When SrAl2ZrO6 (space group Imm2) (at p = 1.5 GPa) is calculated with PBE, the a is 5.348 Å, the lattice parameter b is 7.489 Å, the c is 5.259 Å, the crystal density is 5.185 g/cm3, the mean nearest-neighbour (NN) spacing is 1.969 Å and the minimum first-shell coordination distance d_min of Al is 1.850 Å.
We ran LDA on a sheet of PbSnO2 (-1.5% uniaxial strain along a shortest lattice vector) (remark: doubtful) and found that its E_vac − E_CBM is 3.10 eV.
When Sc3GaN4 (space group Pm-3m) is calculated with PBE, the calculated bandgap is 0.00 eV.
We ran PBE on TaC (space group F-43m) (+4.5% shear strain between [001] and [110]) and found that its density of electronic states g(E) within roughly 0.2 eV on either side of the Fermi level is 0.373 states/eV per atom, its average Fermi velocity is 6.726 10⁵ m/s, its strain energy is 7.725 meV per atom and its shear stress component is 3.819 GPa.